We ran hybrid DFT (HSE06) on TiAuIn2 (space group P4/mmm, No. 123) (-1.2% uniaxial strain along [001]) and found that its calculated band gap is 0.0 eV.

When Rb2CuAuO4 (space group Amm2) is calculated with DD-r2SCANH, the calculated band gap is 3.9 eV.

When Sb2S2Te (space group R-3m) (+0.75% biaxial strain in the (0001) plane) is calculated with DD-r2SCANH, the calculated band gap is 1.0 eV.

When zirconium monosilicide (ZrSi) (space group F-43m, No. 216) is calculated with DFT-PBEsol, the calculated band gap is 0.0 eV. In experiments on ZrSi (B27, Pnma), the band gap is 0 eV (metallic, no gap).